DFT results

When Au2CO3 in P21/m is calculated with HSE06+D3(BJ), the calculated minimum direct energy gap is 2.402 eV.
When Mg2Hg3Zn2Te7 in R3m (-2.25% biaxial strain in the (10-10) plane) is calculated with SevenNet-0+D3(BJ) (machine-learned potential), the energy relative to the unstrained structure is 5.024 meV per atom and the average of the two in-plane principal stresses (tension taken as positive) is -1.111 GPa.
When tetragonal AlFe2Ti in #123 is calculated with vdW-DF2, the volume is 12.9 Å³ per atom.
We ran PET-MAD-S 1.6 (machine-learned potential) on Zr4RuAlC2 in P-6m2 and found that its bulk modulus K is 139 GPa.